DFT results

With B2GP-PLYP-D3(BJ)//ωB97X-D3(BJ), we obtain for the gas-phase dissociative ionization e⁻ + MoCp(CO)(NO) → MoCp(CO) + NO⁺ + 2 e⁻ (remark: not checked against measurements; a ground state's spin is unsure; spin-contaminated) a thermochemical threshold at 0 K of 13.24 eV.
With r²SCAN, we obtain for an O atom (bonded to 3 In and 1 Ga; 3.75 Å from the defect) at an O vacancy holding one H (charge +1; as H on metal; the missing O was bonded to 3 In and 1 Zn; nearest metals In at 2.0 Å, In at 2.2 Å, Zn at 2.3 Å, In at 2.4 Å and Zn at 3.2 Å) in In-Ga-Zn oxide (amorphous, 4:1:1 metal atomic ratio) (remark: not checked against measurements; a learned potential made the glass; without the cell's charged background, about 0.2 eV higher per unit of positive charge; with the core hole its sign may differ) an initial-state O 1s core-level shift (CLS) from the mean O binding energy in the defect-free film of 0.57 eV and an initial-state O 1s core-level shift (CLS) from the same atom's binding energy in the pristine structure of -0.03 eV.
Calculations on W-doped SnO2 (P42/mnm, 4.17% of Sn sites substituted, 1.1×10²¹ cm⁻³) (periodic array of neutral dopants, at the undoped r2SCAN lattice, no spin-orbit coupling) with TASK on r2SCAN geometries (remark: not checked against measurements; dopant states pin the Fermi level, so the carrier count is an estimate) yield a calculated mean height above the valence band edge of the majority-spin impurity band in the forbidden gap of 2.17 eV, a calculated lower edge of the majority-spin in-gap impurity band relative to the VBM of 2.16 eV, a calculated highest energy of the dopant-induced gap band in the majority spin channel with respect to the VBM of 2.17 eV, an occupancy of the majority-spin in-gap impurity band of 100 %, a proportion of the impurity-induced majority-spin gap states residing on tungsten of 72 % and a contribution of the atoms neighboring W to the majority-spin in-gap impurity band of 8 %.
With r2SCAN+rVV10, we obtain for polar orthorhombic (Pca21) HfO2 with Ca on 9.38% of the cation sites and compensating vacancies on 4.69% of the O sites (stress-free, one quasi-random Hf29Ca3O61 cell) (remark: the polar phase is strongly distorted; a more distorted form of the stress-free polar phase is lower) a Q_Bader(Ca), mean of 1.59 e, a Q_Bader(Hf), mean of 2.72 e and a Q_Bader(O), mean of -1.37 e.
Calculations on the reaction O-[C4H12NSi]* + Ru(EtCp)2 → O-Ru(EtCp)* + [C4H12NSi]EtCp (Ru(EtCp)2 = bis(ethylcyclopentadienyl)ruthenium) at a full inhibitor layer of bis(dimethylamino)dimethylsilane (bound by SiMe2(NMe2)2 + H* → SiC4H12N* + C2H7N; 2.1 per nm²) on amorphous SiO2 with 4.1×10¹⁴ OH/cm² (1.45 nm² cell, gas at 10 Pa) with transition-state theory on optB88-vdW//r2SCAN+rVV10 (remark: not checked against measurements; from a constrained structure, not a true saddle; one patch of a glass that a learned potential made; the slab has a lower form; with estimated vibrations) yield a log k (base 10, k in s⁻¹) for the surface reaction from the adsorbed state at 250 °C of -29.0.
Calculations on zinc replacing silicon (ZnSi) in 4H-SiC [P63mc] (4H polytype, charge 0, spin 1, on the hexagonal site of Si, about Cs symmetry, nucleus: Si with 4 C at 1.87 to 1.90 Å, 3.71 Å from the atom with the most spin, mean of 2 alike) with DD-PBE0 on HSE06 geometries (remark: rough, as it's sensitive to the k-mesh; the isotropic part lacks core polarization) yield a Fermi-contact hyperfine coupling a for silicon-29 of 10.9 MHz and an anisotropic part b of the silicon-29 hyperfine interaction (where A∥ = a + 2b) of -1.15 MHz.
Calculations on gaseous TaCl4(NHtBu)⁺ (doublet, cation of: (tert-butylamido)tetrachlorotantalum) with ωB97X-D3(BJ) (remark: the ion is at best metastable) yield a min. Ta-Cl distance (centre to ligand) of 2.216 Å, a longest centre–ligand distance r_max(Ta–Cl) of 2.292 Å, a R_Ta–N of 2.147 Å, a min ∠Cl-Ta-Cl of 97 °, a θ_max(Cl–Ta–Cl) of 156 ° and a smallest Cl–Ta–N bond angle of 78 °.
With HSE06 on r2SCAN+rVV10 geometries, we obtain for a polar o-phase (Pca21) Hf0.5Zr0.5O2 (001) film with 6 layers of metal ions and vacuum on both sides (polar axis c, Hf and Zr in alternate planes, with 1 × (O replaced by N on the positive face and H⁺ added on the negative face) per 26 Å² cell) (remark: this method missed its lab check; sensitive to the arrangement of H; the k-mesh can miss a band edge) an ionisation potential from the bulk valence band maximum at the positively polarised face of 8.96 eV and an ionization energy from the bulk VBM at the negative polar surface of 7.31 eV.